{"compound": "BaCr₂(SeO₃)₄", "space_group": "No. 2", "method": "r²SCAN+U shifted to the HSE06 gap", "zero-frequency electronic refractive index": 1.90, "ε∞": 3.61, "n at 589 nm": 1.94, "long-wavelength Δn": 0.122, "optical birefringence at 589 nm": 0.130, "Abbe number": 35}
{"compound": "Li2VBr4", "space_group": "Cmmm", "method": "r²SCAN+U shifted to the HSE06 gap", "zero-frequency electronic refractive index": 1.84, "ε∞": 3.39, "n at 589 nm": 1.87, "long-wavelength Δn": 0.026, "optical birefringence at 589 nm": 0.029, "Abbe number": 38}
{"compound": "TbBiBr6", "space_group": "C2", "method": "r²SCAN+rVV10 shifted to the HSE06 gap", "zero-frequency electronic refractive index": 2.07, "ε∞": 4.30, "n at 589 nm": 2.16, "long-wavelength Δn": 0.052, "optical birefringence at 589 nm": 0.062, "Abbe number": 16}
{"compound": "RbKTlCl₃", "space_group": "No. 11", "method": "r²SCAN+rVV10 shifted to the HSE06 gap", "zero-frequency electronic refractive index": 1.74, "ε∞": 3.03, "n at 589 nm": 1.78, "long-wavelength Δn": 0.034, "optical birefringence at 589 nm": 0.033, "Abbe number": 25}
{"compound": "Ba₂Se₃", "space_group": "No. 36", "method": "r²SCAN+rVV10 shifted to the HSE06 gap", "zero-frequency electronic refractive index": 2.67, "ε∞": 7.14, "n at 589 nm": 3.52, "long-wavelength Δn": 1.055, "optical birefringence at 589 nm": 2.637, "threshold energy for direct absorption of 1 per micrometer [eV]": 2.21}
{"compound": "Li₄MnNb₂WO₁₂", "space_group": "No. 1", "method": "r²SCAN+U shifted to the HSE06 gap", "zero-frequency electronic refractive index": 2.32, "ε∞": 5.36, "n at 589 nm": 2.43, "long-wavelength Δn": 0.055, "optical birefringence at 589 nm": 0.070, "Abbe number": 15}
{"compound": "Na₃Y₃PaS₈", "space_group": "No. 166", "method": "r²SCAN shifted to the HSE06 gap", "zero-frequency electronic refractive index": 2.16, "ε∞": 4.68, "n at 589 nm": 2.18, "long-wavelength Δn": 0.155, "optical birefringence at 589 nm": 0.121, "threshold energy for direct absorption of 1 per micrometer [eV]": 1.86}
{"compound": "Rb3Pa3UN8", "space_group": "R-3m", "method": "r²SCAN shifted to the HSE06 gap", "zero-frequency electronic refractive index": 2.31, "ε∞": 5.36, "n at 589 nm": 2.43, "long-wavelength Δn": 0.415, "optical birefringence at 589 nm": 0.487, "Abbe number": 15}
{"compound": "GaSbS₃", "space_group": "No. 14", "method": "r²SCAN+rVV10 shifted to the HSE06 gap", "zero-frequency electronic refractive index": 2.70, "ε∞": 7.31, "n at 589 nm": 2.95, "long-wavelength Δn": 0.178, "optical birefringence at 589 nm": 0.243, "threshold energy for direct absorption of 1 per micrometer [eV]": 2.88}
{"compound": "Sr₂BiAlO₆", "space_group": "No. 87", "method": "r²SCAN shifted to the HSE06 gap", "zero-frequency electronic refractive index": 2.05, "ε∞": 4.19, "n at 589 nm": 2.15, "long-wavelength Δn": 0.009, "optical birefringence at 589 nm": 0.019, "threshold energy for direct absorption of 1 per micrometer [eV]": 2.87}
{"compound": "K₄HI₂Cl", "space_group": "No. 10", "method": "r²SCAN+rVV10 shifted to the HSE06 gap", "zero-frequency electronic refractive index": 1.67, "ε∞": 2.77, "n at 589 nm": 1.70, "long-wavelength Δn": 0.013, "optical birefringence at 589 nm": 0.015, "Abbe number": 27}
{"compound": "Cs3BaMn2F9", "space_group": "P-3m1", "method": "r²SCAN+U shifted to the HSE06 gap", "zero-frequency electronic refractive index": 1.55, "ε∞": 2.39, "n at 589 nm": 1.56, "long-wavelength Δn": 0.002, "optical birefringence at 589 nm": 0.002, "Abbe number": 75}
{"compound": "Cs₂CuHgF₆", "space_group": "No. 139", "method": "r²SCAN shifted to the HSE06 gap", "zero-frequency electronic refractive index": 1.62, "ε∞": 2.61, "n at 589 nm": 1.64, "long-wavelength Δn": 0.033, "optical birefringence at 589 nm": 0.039, "Abbe number": 41}
{"compound": "MgCdNp₂O₈", "space_group": "No. 65", "method": "r²SCAN shifted to the HSE06 gap", "zero-frequency electronic refractive index": 2.14, "ε∞": 4.56, "n at 589 nm": 2.20, "long-wavelength Δn": 0.318, "optical birefringence at 589 nm": 0.362, "Abbe number": 22}
{"compound": "InSbTe₃", "space_group": "No. 62", "method": "r²SCAN+rVV10 shifted to the HSE06 gap", "zero-frequency electronic refractive index": 3.77, "ε∞": 14.2, "n at 589 nm": 4.91, "long-wavelength Δn": 0.317, "optical birefringence at 589 nm": 1.195, "threshold energy for direct absorption of 1 per micrometer [eV]": 1.21}
{"compound": "Y₂MgIrO₆", "space_group": "No. 14", "method": "r²SCAN shifted to the HSE06 gap", "zero-frequency electronic refractive index": 2.37, "ε∞": 5.63, "n at 589 nm": 1.50, "long-wavelength Δn": 0.199, "optical birefringence at 589 nm": 0.416, "threshold energy for direct absorption of 1 per micrometer [eV]": 1.54}
{"compound": "TaOIBrCl", "space_group": "C2/m", "method": "r²SCAN+rVV10 shifted to the HSE06 gap", "zero-frequency electronic refractive index": 2.32, "ε∞": 5.39, "n at 589 nm": 2.57, "long-wavelength Δn": 0.347, "optical birefringence at 589 nm": 0.583, "threshold energy for direct absorption of 1 per micrometer [eV]": 2.55}
{"compound": "BH₃Se", "space_group": "No. 26", "method": "r²SCAN+rVV10 shifted to the HSE06 gap", "zero-frequency electronic refractive index": 1.87, "ε∞": 3.51, "n at 589 nm": 1.91, "long-wavelength Δn": 0.237, "optical birefringence at 589 nm": 0.262, "Abbe number": 31}
{"compound": "Li6NBr3", "space_group": "Fm-3m", "method": "r²SCAN shifted to the HSE06 gap", "zero-frequency electronic refractive index": 1.86, "ε∞": 3.45, "n at 589 nm": 1.92, "Abbe number": 18, "threshold energy for direct absorption of 1 per micrometer [eV]": 3.53, "calculated offset of the absorption onset above the band gap [eV]": 0.15}
{"compound": "K₃TaPo₃Se", "space_group": "No. 160", "method": "r²SCAN+rVV10 shifted to the HSE06 gap", "zero-frequency electronic refractive index": 2.47, "ε∞": 6.10, "n at 589 nm": 3.09, "long-wavelength Δn": 0.184, "optical birefringence at 589 nm": 0.492, "threshold energy for direct absorption of 1 per micrometer [eV]": 1.64}
{"compound": "HgZn(AsO4)(OH)", "space_group": "Pnma", "method": "r²SCAN shifted to the HSE06 gap", "zero-frequency electronic refractive index": 1.90, "ε∞": 3.60, "n at 589 nm": 1.94, "long-wavelength Δn": 0.095, "optical birefringence at 589 nm": 0.103, "Abbe number": 33}
{"compound": "Rb₄Nd₃SmSe₈", "space_group": "No. 166", "method": "r²SCAN+rVV10 shifted to the HSE06 gap", "zero-frequency electronic refractive index": 2.28, "ε∞": 5.20, "n at 589 nm": 2.44, "long-wavelength Δn": 0.124, "optical birefringence at 589 nm": 0.175, "threshold energy for direct absorption of 1 per micrometer [eV]": 3.19}
{"compound": "FrNa₅As₂", "space_group": "No. 71", "method": "r²SCAN+rVV10 shifted to the HSE06 gap", "zero-frequency electronic refractive index": 2.84, "ε∞": 8.08, "n at 589 nm": 3.05, "long-wavelength Δn": 0.075, "optical birefringence at 589 nm": 0.708, "threshold energy for direct absorption of 1 per micrometer [eV]": 0.45}
{"compound": "Li₂PbBeO₄", "space_group": "No. 82", "method": "r²SCAN shifted to the HSE06 gap", "zero-frequency electronic refractive index": 2.00, "ε∞": 4.02, "n at 589 nm": 2.10, "long-wavelength Δn": 0.033, "optical birefringence at 589 nm": 0.038, "Abbe number": 12}
{"compound": "TlNbTeO₆", "space_group": "No. 46", "method": "r²SCAN shifted to the HSE06 gap", "zero-frequency electronic refractive index": 2.04, "ε∞": 4.16, "n at 589 nm": 2.10, "long-wavelength Δn": 0.072, "optical birefringence at 589 nm": 0.081, "Abbe number": 26}
{"compound": "SrZr(PO₄)₂", "space_group": "No. 12", "method": "r²SCAN shifted to the HSE06 gap", "zero-frequency electronic refractive index": 1.68, "ε∞": 2.82, "n at 589 nm": 1.70, "long-wavelength Δn": 0.047, "optical birefringence at 589 nm": 0.050, "Abbe number": 54}
{"compound": "CaFeOSe", "space_group": "No. 62", "method": "r²SCAN shifted to the HSE06 gap", "zero-frequency electronic refractive index": 2.19, "ε∞": 4.79, "n at 589 nm": 2.28, "long-wavelength Δn": 0.118, "optical birefringence at 589 nm": 0.152, "Abbe number": 15}
{"compound": "Br₂F₅", "space_group": "No. 2", "method": "r²SCAN+rVV10 shifted to the HSE06 gap", "zero-frequency electronic refractive index": 1.97, "ε∞": 3.88, "n at 589 nm": 2.26, "long-wavelength Δn": 0.672, "optical birefringence at 589 nm": 1.235, "threshold energy for direct absorption of 1 per micrometer [eV]": 2.49}
{"compound": "PdSe₂O₅", "space_group": "No. 15", "method": "r²SCAN+rVV10 shifted to the HSE06 gap", "zero-frequency electronic refractive index": 2.06, "ε∞": 4.25, "n at 589 nm": 2.12, "long-wavelength Δn": 0.038, "optical birefringence at 589 nm": 0.046, "Abbe number": 22}
{"compound": "KNO3", "space_group": "R3m", "method": "r²SCAN shifted to the HSE06 gap", "zero-frequency electronic refractive index": 1.54, "ε∞": 2.37, "n at 589 nm": 1.56, "long-wavelength Δn": 0.260, "optical birefringence at 589 nm": 0.279, "Abbe number": 43, "measured": "KNO3 (Pnma): refractive index 1.335 (at 589 nm, lower of two listed indices); KNO3 (orthorhombic nitre, Pnma): size of the birefringence 0.17 (at 589 nm)"}
{"compound": "C14H12N2O2", "space_group": "P21/c", "method": "r²SCAN+rVV10 shifted to the HSE06 gap", "zero-frequency electronic refractive index": 1.99, "ε∞": 3.96, "n at 589 nm": 2.19, "long-wavelength Δn": 0.265, "optical birefringence at 589 nm": 0.469, "Abbe number": 4.3}
{"compound": "Li2PuMo2O10", "space_group": "P-1", "method": "r²SCAN shifted to the HSE06 gap", "zero-frequency electronic refractive index": 1.91, "ε∞": 3.64, "n at 589 nm": 1.95, "long-wavelength Δn": 0.085, "optical birefringence at 589 nm": 0.087, "Abbe number": 27}